Computed values

Tl₂O, sheet, two monolayers stacked with a 180° twist, thallium above deeper-lying thallium by PBE+D3(BJ) => ionization potential 4.72 eV